Computed values

InGa2TeSe2, two-dimensional crystal, uniaxially strained in-plane by +2%, normal to a shortest lattice vector by DFT-r2SCAN (remark: doubtful) → E_vac − E_CBM 3.96 eV
AgF, two-dimensional crystal, under an in-plane biaxial strain of +1% by DFT-HSE06 → E_vac − E_CBM 4.91 eV